Q: What does HSE06 give for P on the Hf site in monoclinic HfO2 (net spin 1 μB at charge 0 and 0 μB at charge -1) (remark: one charge is never the lowest (negative U); such energies were too low in their lab check)?
A: The vertical photoluminescence energy for electron capture at charge 0 is 1.69 eV and the vertical excitation energy from the defect level to the CBM, initial charge state -1 is 4.30 eV.